DFT results

[PBE0-D3(BJ)] gaseous CoCl2(NHMe2): shortest Co-Cl bond in the coordination sphere of the central atom = 2.146 Å, longest Co–Cl coordination distance at the Co center = 2.156 Å, central-atom-to-ligand Co-N distance = 2.064 Å, intrinsic atomic orbital charge on the central Co = 1.17 e, net atomic charge of the central cobalt atom by Bader partitioning = 1.16 e
[ωB97X-D3(BJ)] gaseous CoCl3⁺, quartet, rearranged, cation of: cobalt trichloride: closest Co-Cl distance = 2.055 Å